[MACE-MPA-0 (machine-learned potential)] magnesium palladium copper silicide MgPdCuSi (F-43m): isotropic shear modulus μ (Hill approximation) = 7.82 GPa, Young's modulus E in the Hill approximation = 22.92 GPa, C11 = 116.4 GPa, C12 = 109.2 GPa, C44 = 13.10 GPa, VRH Poisson's ratio = 0.466
[PET-OMAD-S (machine-learned potential)] Ba3STe2 (P-3m1): isotropic shear modulus μ (Hill approximation) = 18.75 GPa, Young's modulus E in the Hill approximation = 47.52 GPa, C11 = 56.59 GPa, C12 = 18.95 GPa, C13 = 25.72 GPa, C33 = 52.03 GPa
[PET-MAD-S 1.6 (machine-learned potential)] Ti-V-W compound TiVW6 (P4/mmm): isotropic shear modulus μ (Hill approximation) = 97.68 GPa, Young's modulus E in the Hill approximation = 254.4 GPa, C11 = 346.0 GPa, C12 = 147.0 GPa, C13 = 152.2 GPa, C33 = 338.0 GPa
[MACE-MPA-0 (machine-learned potential)] Pb2Sn4Se5Te (P3m1): isotropic shear modulus μ (Hill approximation) = 19.14 GPa, Young's modulus E in the Hill approximation = 49.81 GPa, C11 = 68.81 GPa, C12 = 25.60 GPa, C13 = 33.83 GPa, C33 = 52.58 GPa
[MACE-MPA-0 (machine-learned potential)] barium oxide Ba4O3 (P-43m): isotropic shear modulus μ (Hill approximation) = 9.24 GPa, Young's modulus E in the Hill approximation = 24.44 GPa, C11 = 30.78 GPa, C12 = 19.01 GPa, C44 = 12.50 GPa, VRH Poisson's ratio = 0.322
[PET-OMat-S (machine-learned potential)] Ti4In2CO (P-3m1): isotropic shear modulus μ (Hill approximation) = 67.55 GPa, Young's modulus E in the Hill approximation = 170.2 GPa, C11 = 193.2 GPa, C12 = 58.21 GPa, C13 = 87.40 GPa, C33 = 218.9 GPa
[PET-OMAD-S (machine-learned potential)] ordered Ge0.25Si0.75 (Fmm2): isotropic shear modulus μ (Hill approximation) = 33.23 GPa, Young's modulus E in the Hill approximation = 87.03 GPa, VRH Poisson's ratio = 0.309, theoretical Vickers hardness (Hv, empirical model) = 5.018 GPa, isotropic aggregate VP = 6.341 km/s, transverse sound velocity vt of the polycrystalline aggregate = 3.332 km/s
[PET-OMat-S (machine-learned potential)] Y-Cd-Cu compound Y2CdCu3 (P4mm): isotropic shear modulus μ (Hill approximation) = 24.62 GPa, Young's modulus E in the Hill approximation = 66.20 GPa, C11 = 91.82 GPa, C12 = 54.49 GPa, C13 = 63.67 GPa, C33 = 93.20 GPa
[PET-MAD-S 1.6 (machine-learned potential)] Sn3Ge3S3Te2Se (Cm): isotropic shear modulus μ (Hill approximation) = 16.99 GPa, Young's modulus E in the Hill approximation = 42.16 GPa, largest normal-mode wavenumber at the simulation cell's Brillouin-zone center = 225.6 1/cm, enthalpy of mixing ΔH_mix from the R3m end members SnGeSTe and SnGeSSe = 0.340 meV atom⁻¹, VRH Poisson's ratio = 0.241, isotropic aggregate VP = 3.083 km/s
[PET-OMAD-S (machine-learned potential)] Ti-Au-Ag-Al compound Ti2AuAgAl2 (P-6m2): isotropic shear modulus μ (Hill approximation) = 54.15 GPa, Young's modulus E in the Hill approximation = 141.9 GPa, C11 = 229.3 GPa, C12 = 98.48 GPa, C13 = 79.26 GPa, C33 = 168.1 GPa
[EAM (force field)] Ta-W-Ti compound TaW4Ti (Cmm2): isotropic shear modulus μ (Hill approximation) = 103.9 GPa, Young's modulus E in the Hill approximation = 271.2 GPa, VRH Poisson's ratio = 0.306, isotropic aggregate VP = 4.783 km/s, transverse sound velocity vt of the polycrystalline aggregate = 2.529 km/s, θD^el = 331.1 K
[MACE-MPA-0 (machine-learned potential)] Zr-W compound Zr5W (C2/m): isotropic shear modulus μ (Hill approximation) = 31.55 GPa, Young's modulus E in the Hill approximation = 85.37 GPa, VRH Poisson's ratio = 0.353, isotropic aggregate VP = 4.158 km/s, transverse sound velocity vt of the polycrystalline aggregate = 1.982 km/s, θD^el = 236.7 K